Calculations on a titanium monosilicide contact to c-BN (001) with r²SCAN with HSE06 band edges (remark: this method failed its lab check) yield an electron barrier of 3.12 eV and a hole barrier of 2.66 eV.

Calculations on Fm-3m NbC(100) on F-43m CdTe(110) with r²SCAN+rVV10 with HSE06 band edges (remark: this method failed a lab check: a barrier's change between two metals on one substrate) yield an electron barrier of 0.31 eV and a hole barrier of 0.98 eV.